Computed values

Crystal	System	Method	Remark	Switching barrier Eb [meV per formula unit]	Energy difference between the reversed and initial states at fixed dopant positions [meV per formula unit]	Spontaneous polarisation along c, taken as half the switched charge [μC/cm²]
wurtzite ZnO with Be on 25% of the cation sites	stress-free, one quasi-random Zn36Be12O48 cell, uniform polarization reversal through the layered hexagonal structure	r2SCAN+rVV10	not checked against measurements	180.9	-3.1	92.6